First-principles data

single palladium atom on the ruthenium (0001) surface covered by a full monolayer of hydrogen at fcc hollow sites, including reactive configurations with the surface; r2SCAN+rVV10 (remark: this method missed its lab check; it reacts with the surface, and a lower structure may well be missing); adatom adsorption energy vs. free atom, sign chosen so that positive means bound 3.40 eV
amorphous indium gallium oxide with an atomic In:Ga ratio of 1:1, Ga atom (bonded to 5 O; to 4 O without the defect; 2.54 Å from the defect) at interstitial H (charge -1; as a hydroxyl; nearest metals Ga at 2.5 Å, In at 2.6 Å, Ga at 2.8 Å, In at 3.2 Å and In at 3.3 Å); r²SCAN (remark: not checked against measurements; a learned potential made the glass; metals trap two of the electrons, and in HSE06 such forms are almost never as stable as charge +1; without the cell's charged background, about 0.2 eV higher per unit of positive charge; with the core hole its sign may differ); Ga 1s BE shift (initial state only) vs. mean Ga BE of the defect-free film -0.18 eV; Ga 1s binding energy shift in the initial-state approximation, relative to the same atom without the defect -0.21 eV